First-principles data

With HSE06 with spin–orbit coupling, we obtain for In0.375Al0.625As/InAs0.3125P0.6875 on InP(001) an electron barrier from the first layer into the second of -0.553 eV, a hole barrier from the first layer into the second of -0.0382 eV, a calculated first layer's gap of 1.61 eV and a calculated second layer's gap of 1.02 eV.

Calculations on the LaScO3/BaZr0.5Sn0.5O3 heterojunction (substrate: BaZr0.5Sn0.5O3(001)) with a dielectric-dependent hybrid with spin–orbit coupling (remark: this method failed a lab check: barrier for electrons) yield an electron barrier from the first layer into the second of 0.0213 eV.

Calculations on the SiGe (Ge content 31.25%)/SiGe (Ge content 59.375%) heterojunction (substrate: Si(110)) with HSE06 with spin–orbit coupling yield an electron barrier from the first layer into the second of 0.0697 eV, a hole barrier from the first layer into the second of -0.301 eV, a calculated first layer's gap of 0.848 eV and a calculated second layer's gap of 0.616 eV.

With HSE06 with spin–orbit coupling, we obtain for the InGaSb (In content 50%)/AlGaSb (Al content 62.5%) heterojunction (substrate: In0.25Al0.75Sb(001)) an electron barrier from the first layer into the second of 0.610 eV, a hole barrier from the first layer into the second of 0.268 eV, a calculated first layer's gap of 0.271 eV and a calculated second layer's gap of 1.15 eV.

With a dielectric-dependent hybrid with spin–orbit coupling, we obtain for the PbTiO3/PbSn0.5Ti0.5O3 heterojunction (substrate: SrTiO3(001)) (remark: this method failed a lab check: barrier for electrons) an electron barrier from the first layer into the second of 0.451 eV.

With HSE06 with spin–orbit coupling, we obtain for the In0.875Al0.125As0.75P0.25/In0.5Al0.3125Ga0.1875As heterojunction (substrate: In0.625Al0.375As(001)) an electron barrier from the first layer into the second of 0.176 eV, a hole barrier from the first layer into the second of 0.0307 eV, a calculated first layer's gap of 0.828 eV and a calculated second layer's gap of 1.03 eV.

With HSE06 with spin–orbit coupling, we obtain for the InAlAs (In content 6.25%)/ZnMgSe (Zn content 93.75%) heterojunction (substrate: GaAs(110)) (remark: this method failed a lab check: barrier for electrons) an electron barrier from the first layer into the second of -0.180 eV.

Calculations on the PbHf0.25Sn0.75O3/BaSn0.5Ge0.5O3 heterojunction (substrate: PbHf0.25Sn0.75O3(001)) with a dielectric-dependent hybrid with spin–orbit coupling (remark: this method failed a lab check: barrier for electrons) yield an electron barrier from the first layer into the second of -2.70 eV.

Calculations on the In0.625Al0.375As0.5Sb0.5/InGaSb (In content 43.75%) heterojunction (substrate: Al0.5625Ga0.4375Sb(001)) with HSE06 with spin–orbit coupling yield an electron barrier from the first layer into the second of 0.0612 eV, a hole barrier from the first layer into the second of -0.527 eV, a calculated first layer's gap of 0.778 eV and a calculated second layer's gap of 0.311 eV.

With HSE06 with spin–orbit coupling, we obtain for the GaAs0.625P0.1875Sb0.1875/GeSn (Sn content 12.5%) heterojunction (substrate: GaAs(110)) (remark: this method failed a lab check: barrier for electrons) an electron barrier from the first layer into the second of -0.300 eV.

With HSE06 with spin–orbit coupling, we obtain for the GaAs/In0.75Ga0.25As0.4375P0.5625 heterojunction (substrate: GaAs(001)) an electron barrier from the first layer into the second of -0.276 eV, a hole barrier from the first layer into the second of 0.0530 eV, a calculated first layer's gap of 1.30 eV and a calculated second layer's gap of 1.08 eV.

With a dielectric-dependent hybrid with spin–orbit coupling, we obtain for the Sr0.5Ca0.5ZrO3/KNbO3 heterojunction (substrate: Ba0.5Sr0.5TiO3(001)) (remark: this method failed a lab check: barrier for electrons) an electron barrier from the first layer into the second of -2.58 eV.

Calculations on the MgSe/ZnMgSe (Zn content 62.5%) heterojunction (substrate: InP(001)) with HSE06 with spin–orbit coupling yield an electron barrier from the first layer into the second of -0.367 eV, a hole barrier from the first layer into the second of -0.633 eV, a calculated first layer's gap of 3.52 eV and a calculated second layer's gap of 2.52 eV.

With a dielectric-dependent hybrid with spin–orbit coupling, we obtain for KTaO3/Ba0.5Pb0.5TiO3 on KTaO3(001) (remark: this method failed a lab check: barrier for electrons) an electron barrier from the first layer into the second of -0.224 eV.

With HSE06 with spin–orbit coupling, we obtain for In0.5Al0.1875Ga0.3125P/GaAs on GaAs(110) an electron barrier from the first layer into the second of -0.273 eV, a hole barrier from the first layer into the second of -0.575 eV, a calculated first layer's gap of 2.15 eV and a calculated second layer's gap of 1.30 eV.

Calculations on the InAlAs (In content 87.5%)/InP heterojunction (substrate: InP(110)) with HSE06 with spin–orbit coupling yield an electron barrier from the first layer into the second of 0.224 eV, a hole barrier from the first layer into the second of 0.536 eV, a calculated first layer's gap of 0.625 eV and a calculated second layer's gap of 1.38 eV.

With a dielectric-dependent hybrid with spin–orbit coupling, we obtain for the PbHfO3/Sr0.5Pb0.5ZrO3 heterojunction (substrate: PbHfO3(001)) (remark: this method failed a lab check: barrier for electrons) an electron barrier from the first layer into the second of 0.852 eV.

With HSE06 with spin–orbit coupling, we obtain for the InGaAs (In content 25%)/Al0.4375Ga0.5625As0.75Sb0.25 heterojunction (substrate: GaAs(001)) an electron barrier from the first layer into the second of 0.574 eV, a hole barrier from the first layer into the second of -0.0705 eV, a calculated first layer's gap of 0.950 eV and a calculated second layer's gap of 1.45 eV.

Calculations on the AlGaN (Al content 81.25%)/InAlN (In content 6.25%) heterojunction (substrate: AlN(0001)) with HSE06 with spin–orbit coupling yield an electron barrier from the first layer into the second of -0.0942 eV, a calculated first layer's gap of 5.18 eV and a calculated second layer's gap of 4.97 eV.

Calculations on In0.5625Ga0.4375As0.9375P0.0625/InP on InP(001) with HSE06 with spin–orbit coupling yield an electron barrier from the first layer into the second of 0.310 eV, a hole barrier from the first layer into the second of 0.415 eV, a calculated first layer's gap of 0.659 eV and a calculated second layer's gap of 1.38 eV.

With HSE06 with spin–orbit coupling, we obtain for the AlPSb (Sb content 75%)/AlSb heterojunction (substrate: AlP0.25Sb0.75(001)) an electron barrier from the first layer into the second of 0.174 eV, a hole barrier from the first layer into the second of -0.267 eV, a calculated first layer's gap of 1.35 eV and a calculated second layer's gap of 1.26 eV.

Calculations on the InGaSb (In content 50%)/InAs heterojunction (substrate: In0.25Al0.75Sb(001)) with HSE06 with spin–orbit coupling (remark: a layer has next to no gap) yield an electron barrier from the first layer into the second of -0.708 eV, a hole barrier from the first layer into the second of 0.461 eV, a calculated first layer's gap of 0.271 eV and a calculated second layer's gap of 0.0234 eV.

With HSE06 with spin–orbit coupling, we obtain for the In0.4375Ga0.5625As0.5625P0.4375/InGaAs (In content 37.5%) heterojunction (substrate: InP(001)) an electron barrier from the first layer into the second of -0.219 eV, a hole barrier from the first layer into the second of -0.123 eV, a calculated first layer's gap of 0.944 eV and a calculated second layer's gap of 0.602 eV.

Calculations on In0.5625Ga0.4375As0.8125Sb0.1875/Al0.375Ga0.625Sb on GaSb(001) with HSE06 with spin–orbit coupling yield an electron barrier from the first layer into the second of 1.12 eV, a hole barrier from the first layer into the second of -0.192 eV, a calculated first layer's gap of 0.129 eV and a calculated second layer's gap of 1.06 eV.